First-principles data

DFT-HSE06 gives trigonal Cd5Se4S [P3m1] a computed VBM–CBM gap of 1.57 eV.
r2SCAN+U gives the (310) face of hollandite-type manganese dioxide a γ_surf of 1.11 J m⁻².
Meep, on r2SCAN gives monoclinic Hf3CuSi3 [C2/m] an extinction ratio of the wire grid at 365 nm of 34.5 dB and a 365 nm transmittance as a wire-grid polarizer of 64 %.
r2SCAN+rVV10 gives the (001) face of chalcopyrite cadmium germanium phosphide a γ_surf of 0.97 J m⁻².